Compound, Space group, Theory, Result
Zn5Ga, "Amm2, no. 38", DFT-r2SCAN, interband part of Im ε(ω) at a photon energy of 3 eV 12; interband part of Im ε(ω) at a photon energy of 5 eV 1.6
Y4Pd12P, "Im-3m, no. 229", DFT-r2SCAN, interband part of Im ε(ω) at a photon energy of 3 eV 14; interband part of Im ε(ω) at a photon energy of 5 eV 7.9
WFe2Ni, "I-4m2, no. 119", DFT-r2SCAN, interband part of Im ε(ω) at a photon energy of 0.5 eV 43; interband part of Im ε(ω) at a photon energy of 0.75 eV 38; interband part of Im ε(ω) at a photon energy of 1 eV 33; interband part of Im ε(ω) at a photon energy of 1.25 eV 33; interband part of Im ε(ω) at a photon energy of 1.5 eV 30; interband part of Im ε(ω) at a photon energy of 2 eV 30
W5Mn, "Cmmm, no. 65", DFT-r2SCAN, interband part of Im ε(ω) at a photon energy of 3 eV 18; interband part of Im ε(ω) at a photon energy of 5 eV 20
LaY2Mg3Pt3, "Amm2, no. 38", DFT-r2SCAN, interband part of Im ε(ω) at a photon energy of 0.5 eV 82; interband part of Im ε(ω) at a photon energy of 0.75 eV 53; interband part of Im ε(ω) at a photon energy of 1 eV 42; interband part of Im ε(ω) at a photon energy of 1.25 eV 25; interband part of Im ε(ω) at a photon energy of 1.5 eV 15; interband part of Im ε(ω) at a photon energy of 2 eV 19
PdZr2Se6, C2/m, r2SCAN+rVV10, interband part of Im ε(ω) at a photon energy of 0.5 eV 8.5; interband part of Im ε(ω) at a photon energy of 0.75 eV 7.7; interband part of Im ε(ω) at a photon energy of 1 eV 9.6; interband part of Im ε(ω) at a photon energy of 1.25 eV 9.6; interband part of Im ε(ω) at a photon energy of 1.5 eV 8.2; interband part of Im ε(ω) at a photon energy of 2 eV 8.7
Ti6PdC4, "Cmcm, no. 63", DFT-r2SCAN, interband part of Im ε(ω) at a photon energy of 0.5 eV 64; interband part of Im ε(ω) at a photon energy of 0.75 eV 50; interband part of Im ε(ω) at a photon energy of 1 eV 38; interband part of Im ε(ω) at a photon energy of 1.25 eV 28; interband part of Im ε(ω) at a photon energy of 1.5 eV 17; interband part of Im ε(ω) at a photon energy of 2 eV 15
W2Ir5Pd, Amm2, DFT-r2SCAN, interband part of Im ε(ω) at a photon energy of 0.5 eV 110; interband part of Im ε(ω) at a photon energy of 0.75 eV 62; interband part of Im ε(ω) at a photon energy of 1 eV 39; interband part of Im ε(ω) at a photon energy of 1.25 eV 34; interband part of Im ε(ω) at a photon energy of 1.5 eV 33; interband part of Im ε(ω) at a photon energy of 2 eV 34